First-principles data

Formula; Space group; Case; Theory; Remark; Result
NbPt3Ta; P4mm; -; PET-OMat-S (machine-learned potential); without LO-TO splitting; highest-frequency Γ mode without LO–TO splitting 222 cm^-1
FeGe2Mn; P4/mmm; -; PBEsol; -; "calculated density 8.970 g/cc; mean nearest-neighbour (NN) spacing 2.488 Å; cell parameter a 4.073 Å; unit cell dimension c 2.857 Å; avg. NN distance at the Ge site (8 neighbors) 2.488 Å"
CrHfIr6; P4/mmm; -; WC; -; "average DOS within approximately ±0.2 eV of the Fermi level 0.624 states/eV per atom; electron spin polarization in an energy window around E_F 25.80 %; max. atomic spin moment m_s 0.966 μ_B"
CaO8PbY4; F-43m; -; DD-r²SCANH; -; calculated E_g 5.07 eV
SrTeWO6; P3; on the lattice of BaTeWO6; r²SCAN; -; "Voigt–Reuss–Hill shear modulus 22.35 GPa; E_VRH 57.01 GPa; elastic tensor component C11 104.7 GPa; elastic tensor component C12 54.49 GPa; elastic tensor component C13 17.65 GPa"
C4NTi4W; R-3m; -; PBEsol+DMFT; -; "maximum long-time d-shell magnetic moment in the paramagnetic phase 0.047 μ_B; maximum instantaneous local moment of a d shell 1.507 μ_B; quasiparticle mass enhancement 1/Z 1.076"
KAuS2O8; P-1; -; r²SCAN; -; optical transition energy (median) 8.859 eV
CrSCl; Pmmn; +0.5% biaxial strain in the (001) plane; PBEsol+DMFT; -; "maximum long-time d-shell magnetic moment in the paramagnetic phase 3.123 μ_B; maximum instantaneous local moment of a d shell 3.321 μ_B"
SrSn2NiF8; P2/m; on the lattice of SrCo2NiF8; HISS; -; "direction-averaged hole mass m_h (harmonic mean) 1.199 mₑ; max. atomic spin moment m_s 1.769 μ_B"
CoCu3Nb4Ti4W4; P-43m; -; MACE-MPA-0 (machine-learned potential); -; enthalpy of formation 0.02 eV per atom
ordered Ge0.75Si0.25; P21/m; ε_biax = +2% in the (001) plane, all other strains zero; CHGNet 0.3.0 (machine-learned potential); without LO-TO splitting; highest-frequency Γ mode without LO–TO splitting 366 cm^-1
GeO6TaY; P312; (0001) plane strained biaxially by -3%; SevenNet-l3i5 (machine-learned potential); -; mean atomic volume 12.2 A^3/atom